Q: What does B3LYP-D4/C-PCM with 12 explicit outer waters give for [Ce(H₃SiO₄)(H₂O)₇]2+ in water (dodecahedral, doublet, ligand bound by 1 O, protonated at O ×3; ligand, in any protonation state: silicate)?
A: The dav(Ce–O_ligand) is 2.376 angstrom, the average cerium–water bond length is 2.614 angstrom, the number of H-bonds donated to outer-shell waters is 13 and the number of H-bonds accepted from outer-shell waters is 7.